Simulation summary

Within AM05, GaLiS2 [P-4m2] (remark: doubtful: it includes the strain energy of another functional's geometry) is found to have an energy difference ΔE with respect to the I-42d ordered configuration of 20.53 meV atom⁻¹.

Within r2SCAN, AgTe2Zn [Cm] (remark: doubtful: it includes the strain energy of another functional's geometry) is found to have an energy difference ΔE with respect to the I-42d ordered configuration of -12.90 meV atom⁻¹.

Within PET-OMat-S (machine-learned potential), AgAlS2 [Aem2] is found to have an energy difference ΔE with respect to the I-42d ordered configuration of 64.46 meV atom⁻¹.

CuAu-ordered AgInSe2 was studied in PET-OMat-S (machine-learned potential), where its energy difference ΔE with respect to the I-42d ordered configuration equals 8.874 meV atom⁻¹.